{"compound": "a single P adatom on Re(0001)", "method": "r2SCAN+rVV10", "distance to the nearest Re atom (at the easiest hop's saddle) [Å]": 2.29, "height above the clean surface's outermost atom (at the easiest hop's saddle) [Å]": 1.82, "Bader charge (at the easiest hop's saddle) [e]": -0.44, "magnitude of its Hirshfeld spin moment (at the easiest hop's saddle) [μB]": 0.00}